Simulation summary

Ga2Al4P3As3 [P3m1] was studied in GFN1-xTB (tight binding) (remark: without LO-TO splitting), where its maximum zone-center phonon frequency (no LO-TO splitting) equals 425 1/cm.
Within DFT-PBEsol, CsGaTe2 [C2/c] (using the CsGaSe2 cell parameters) (remark: without LO-TO splitting) is found to have a maximum zone-center phonon frequency (no LO-TO splitting) of 241 1/cm.
Within DFT-HSE06, In4Al2AsPSb4 [C2] (P = 1 GPa) (remark: without LO-TO splitting) is found to have a maximum zone-center phonon frequency (no LO-TO splitting) of 353 1/cm.
Cd3ZnSe3Te [Pm] (biaxial ε∥ = -2.4%, (010) plane) was studied in DFT-PBEsol (remark: without LO-TO splitting), where its maximum zone-center phonon frequency (no LO-TO splitting) equals 224 1/cm.
V3In [Pm-3n] was studied in DFT-r2SCAN (remark: doubtful; without LO-TO splitting), where its maximum zone-center phonon frequency (no LO-TO splitting) equals 250 1/cm.
Within DFT-PBEsol, CrCo2In [Fm-3m] (remark: without LO-TO splitting) is found to have a maximum zone-center phonon frequency (no LO-TO splitting) of 242 1/cm.
Within DFT-PBEsol, Al7As4Sb3 [R3m] (remark: without LO-TO splitting) is found to have a maximum zone-center phonon frequency (no LO-TO splitting) of 371 1/cm.
Within MACE-MPA-0 (machine-learned potential), Sr2CdSe3 [Immm] (remark: without LO-TO splitting) is found to have a maximum zone-center phonon frequency (no LO-TO splitting) of 150 1/cm.